- F⁻-mediated splitting of Ge(GeH₃)(SiH₃)(OH)-SiH₃ (SiGe model cluster) at its Ge–Si bond under aqueous conditions, 3 further explicit waters, etchant at 1 mol/L, direct path with no adduct: ωB97M-V/C-PCM//B3LYP-D4 (remark: this method missed its lab check; rough, as its top isn't a saddle; ωB97M-V's barriers for Ge and SiGe are far above those from measured etch rates) activation free energy at 25 °C (largest rise from the reactants or any earlier minimum) 138.4 kJ mol⁻¹, log₁₀(k_TST/s⁻¹) per bond (25 °C, [etchant] = 1 M) -11.5
- Si–O bond rupture in Si(OH)₃-OH on reaction with HF in aqueous medium, 3 further explicit waters, etchant at 1 mol/L, an alternative to the lowest path found, associative path: LC-ωPBE-D3(BJ)/SMD//B3LYP-D4 (remark: this method missed its lab check) activation free energy at 25 °C (largest rise from the reactants or any earlier minimum) 69.1 kJ mol⁻¹
- aqueous cleavage of the Si-H bond of Si(SiH3)(CH3)(OH)-H (a cluster model of silicon with carbon) by water, 3 further explicit waters, in pure water, an alternative to the lowest path found, associative path: r2SCAN-D4/SMD//B3LYP-D4 (remark: this method missed its lab check) activation free energy at 25 °C (largest rise from the reactants or any earlier minimum) 103.2 kJ mol⁻¹
- aqueous SiCl₂(OH)-Cl + F⁻ reaction (Si–Cl scission), 3 further explicit waters, etchant at 1 mol/L, associative path: ωB97M-V/SMD//B3LYP-D4 (remark: this method missed its lab check) activation free energy at 25 °C (largest rise from the reactants or any earlier minimum) 34.2 kJ mol⁻¹, log₁₀(k_TST/s⁻¹) per bond (25 °C, [etchant] = 1 M) 6.8, log_10 of the per-bond second-order Eyring rate constant (M⁻¹ s⁻¹) at 25 °C in the dilute limit 6.8
- water-induced rupture of the Ge–Ge bond in the model germanium cluster Ge(GeH₃)(OH)₂-GeH₃ with the aid of H₃PO₄ in aqueous medium, 3 further explicit waters, etchant at 1 mol/L, an alternative to the lowest path found, direct path with no adduct: r2SCAN-D4/SMD//B3LYP-D4 (remark: this method missed its lab check; ωB97M-V's barriers for Ge and SiGe are far above those from measured etch rates) activation free energy at 25 °C (largest rise from the reactants or any earlier minimum) 129.3 kJ mol⁻¹
- the aqueous cleavage of the Ti-O bond of Ti(OH)3-OTi(OH)3 (a cluster model of TiO2) by H2PO4⁻, 3 further explicit waters, etchant at 1 mol/L, a second alternative to the lowest path found, a path on which the metal first binds the new group: LC-ωPBE-D3(BJ)/SMD//B3LYP-D4 (remark: this method missed its lab check; the metal has fewer neighbors than in many solids, so may react far more easily than its film; the metal may hold too few waters; ωB97M-V's barriers on metals are below measured ones; forms with a further bridge, which can be much lower, were left out) activation free energy at 25 °C (largest rise from the reactants or any earlier minimum) 56.7 kJ mol⁻¹
- aqueous cleavage of the Ge-F bond of [GeF5-F]²⁻ by water, 3 further explicit waters, in pure water, dissociative path: PBE0-D3(BJ)/SMD//B3LYP-D4 (remark: this method missed its lab check; continuum solvation is poor at so high a charge) activation free energy at 25 °C (largest rise from the reactants or any earlier minimum) 87.6 kJ mol⁻¹, log10 of the per-bond transition state theory rate in s⁻¹ at 25 °C in pure H2O -2.6
- rupture of the Si–N linkage of Si(NHSiH₃)₂(OH)-NHSiH₃, a molecular model of silicon nitride, by F⁻ together with NH₄⁺ in aqueous medium, 3 further explicit waters, etchant at 1 mol/L, its parts already together, associative path: PBE0-D3(BJ)/SMD//B3LYP-D4 (remark: this method missed its lab check; a lower path may exist; ωB97M-V's Si-N barriers are far below those from measured etch rates) activation free energy at 25 °C (largest rise from the reactants or any earlier minimum) 85.5 kJ mol⁻¹, log10 of the pseudo-first-order Eyring rate constant per bond in s⁻¹ at 25 °C and 1 mol/L preassociated etchant -2.2
- the aqueous cleavage of the Si-O bond of Si(CH3)(OH)2-OSiH3 (a cluster model of a low-k organosilicate) by F⁻, 3 further explicit waters, etchant at 1 mol/L, associative path: r2SCAN-D4/SMD//B3LYP-D4 (remark: this method missed its lab check) activation free energy at 25 °C (largest rise from the reactants or any earlier minimum) 56.5 kJ mol⁻¹, log₁₀(k_TST/s⁻¹) per bond (25 °C, [etchant] = 1 M) 2.9
- Si–C bond cleavage by aqueous HF₂⁻ in the low-k organosilicate cluster model Si(OH)F₂-CH₃, 3 further explicit waters, etchant at 1 mol/L, an alternative to the lowest path found, associative path: LC-ωPBE-D3(BJ)/SMD//B3LYP-D4 (remark: this method missed its lab check) activation free energy at 25 °C (largest rise from the reactants or any earlier minimum) 144.2 kJ mol⁻¹
- bond-breaking attack of HF with H₃O⁺ on the Si–Si bond of the Si model cluster Si(SiH₃)F₂-SiH₃ in water, 3 further explicit waters, etchant at 1 mol/L, its parts already together, associative path: PBE0-D3(BJ)/SMD//B3LYP-D4 (remark: this method missed its lab check) activation free energy at 25 °C (largest rise from the reactants or any earlier minimum) 114.3 kJ mol⁻¹, log10 of the pseudo-first-order Eyring rate constant per bond in s⁻¹ at 25 °C and 1 mol/L preassociated etchant -7.2
- aqueous Si-N acid hydrolysis of Si(OH)₃-NH₂ (SiN cluster model) with H₃O⁺, 3 further explicit waters, etchant at 1 mol/L, an alternative to the lowest path found, associative path: ωB97M-V/C-PCM//B3LYP-D4 (remark: this method missed its lab check; ωB97M-V's Si-N barriers are far below those from measured etch rates) activation free energy at 25 °C (largest rise from the reactants or any earlier minimum) 31.2 kJ mol⁻¹
- aqueous cleavage of the Si-O bond of Si(OH)2-O in the ring Si(OH)2O(Si(OH)2O)2 (a cluster model of strained SiO2) by water (helped by H3PO4), 3 further explicit waters, etchant at 1 mol/L, associative path: ωB97M-V/SMD//B3LYP-D4 (remark: this method missed its lab check) activation free energy at 25 °C (largest rise from the reactants or any earlier minimum) 72.2 kJ mol⁻¹, log₁₀(k_TST/s⁻¹) per bond (25 °C, [etchant] = 1 M) 0.1, log_10 of the per-bond second-order Eyring rate constant (M⁻¹ s⁻¹) at 25 °C in the dilute limit 0.1
- aqueous cleavage of the Si-F bond of Si(OH)3-F by water (helped by NH4⁺), 3 further explicit waters, etchant at 1 mol/L, associative path: LC-ωPBE-D3(BJ)/SMD//B3LYP-D4 (remark: this method missed its lab check) activation free energy at 25 °C (largest rise from the reactants or any earlier minimum) 73.8 kJ mol⁻¹, log₁₀(k_TST/s⁻¹) per bond (25 °C, [etchant] = 1 M) -0.1
- aqueous cleavage of the Si-O bond of Si(CH3)3-OSi(OH)3 (a cluster model of a silylated oxide or low-k film) by water (helped by HF), 3 further explicit waters, etchant at 1 mol/L, direct path with no adduct: LC-ωPBE-D3(BJ)/SMD//B3LYP-D4 (remark: this method missed its lab check) activation free energy at 25 °C (largest rise from the reactants or any earlier minimum) 108.1 kJ mol⁻¹, log₁₀(k_TST/s⁻¹) per bond (25 °C, [etchant] = 1 M) -6.1
- reaction of the OH⁻ anion with Si(OH)₃–NHSi(CH₃)₃ (model compound for SiCN) that cleaves the Si–N linkage in water, 3 further explicit waters, etchant at 1 mol/L, associative path: ωB97M-V/SMD//B3LYP-D4 (remark: this method missed its lab check; ωB97M-V's Si-N barriers are far below those from measured etch rates) activation free energy at 25 °C (largest rise from the reactants or any earlier minimum) 56.3 kJ mol⁻¹, log₁₀(k_TST/s⁻¹) per bond (25 °C, [etchant] = 1 M) 2.9, log_10 of the per-bond second-order Eyring rate constant (M⁻¹ s⁻¹) at 25 °C in the dilute limit 3.7